1. ZnAlSbTe (R3m, #160), +1% uniaxial strain along [1-100]: DFT-PBEsol softest optical mode frequency at q = 0 (negative if unstable) 43.57 cm-1
2. CuBi2MnO6 (C2/m, #12): DFT-PBEsol (remark: not the ground state) enthalpy of formation -1.24 eV per atom